First-principles data

With r²SCAN, we obtain for LaNiPdSn2 in P4/nmm an average Bader volume of La of 22.7 Å3, an average Bader volume of Ni of 17.1 Å3, an average Bader volume of Pd of 21.4 Å3 and an average Bader volume of Sn of 22.8 Å3.

With r²SCAN, we obtain for LaMg4Ni in Pmma an ε_2^inter(3 eV) of 9.0 and an ε_2^inter(5 eV) of 3.7.

With r²SCAN, we obtain for LaCu9Al2 in I41/amd a color coordinate L* of 82, an a* value of 7, a color parameter b* of 6 and a chroma C* of 9.

Calculations on Hf6Cu7Zn16 in Fm-3m with r²SCAN yield a dip position in the reflection spectrum of 550 nm and a reflectance at the dip of 54 %.

With r²SCAN, we obtain for AlAsO4 in I41md a conduction-band effective mass of 0.35 mₑ.

With r2SCAN+U, we obtain for CrAsO4 in Cmmm a convex hull distance ΔE_hull of 22 meV per atom and a mass per unit volume of 5.55 g/cm^3.

With r²SCAN, we obtain for tetragonal CaSi2 an ε_2^inter(0.5 eV) of 44, an ε_2^inter(0.75 eV) of 45, an ε_2^inter(1 eV) of 43, an ε_2^inter(1.25 eV) of 24, an ε_2^inter(1.5 eV) of 19 and an ε_2^inter(2 eV) of 10.

Calculations on Rh3Pt2Ga3 in Immm with r²SCAN yield a per-atom electron population of the occupied Ga(4p) states of 2.1 and an E_F-referenced center of mass of the occupied Ga 4p partial DOS of -4.53 eV.

With r²SCAN, we obtain for Sc6PdPt5 in Cmmm a dip position in the reflection spectrum of 440 nm and a reflectance at the dip of 15 %.

Calculations on Pt3Zn2Al in Cmmm with r²SCAN yield an average Bader volume of Pt of 19.9 Å3, an average Bader volume of Zn of 10.4 Å3 and an average Bader volume of Al of 4.7 Å3.

Calculations on ScSb2S4Br in C2/m with r2SCAN+rVV10 yield a per-atom electron population of the occupied Sc(3d) states of 1.6, a per-atom electron population of the occupied Sb(5s) states of 1.9, an antimony 5s band centre (filled states only, valence band top at zero) of -7.99 eV, a per-atom electron population of the occupied Sb(5p) states of 2.4, a per-atom electron population of the occupied S(3p) states of 4.6 and a sulfur 3p band centre (filled states only, valence band top at zero) of -2.43 eV.

With r²SCAN, we obtain for Ti4CoNi in P4/mcc a computed energy band gap of 0.00 eV.

Calculations on Ca2Pt6Ge3 in P-62m with r²SCAN yield a per-atom electron population of the occupied Pt(5d) states of 9.1, an E_F-referenced center of mass of the occupied Pt 5d partial DOS of -3.40 eV, a per-atom electron population of the occupied Ge(4s) states of 1.5, an E_F-referenced center of mass of the occupied Ge 4s partial DOS of -9.49 eV, a per-atom electron population of the occupied Ge(4p) states of 3.0 and an E_F-referenced center of mass of the occupied Ge 4p partial DOS of -4.13 eV.

Calculations on K2Cu2Cl7 in P-1 with r2SCAN+rVV10 shifted to the HSE06 gap yield a refractive index at 589 nm for light polarized at 51° to a of 1.03, a refractive index n for 589 nm light polarised at 34° to the c axis of 1.77 and a refractive index at 589 nm for light polarized at 43° to a of 1.66.

Calculations on MnPdAs in Pnma with r²SCAN yield a principal EFG component V_zz at the Mn site of 1.31 ×10²¹ V/m², an asymmetry parameter of the electric field gradient at Mn of 0.51, a magnitude of the Mn quadrupole coupling constant of 10.5 MHz, a highest ν_NQR(Mn) of 3.00 MHz, a principal EFG component V_zz at the As site of 2.96 ×10²¹ V/m² and an asymmetry parameter of the electric field gradient at As of 0.37.

With r2SCAN+rVV10, we obtain for CaMgAsI in R-3m a computed direct band gap with SOC of 2.85 eV.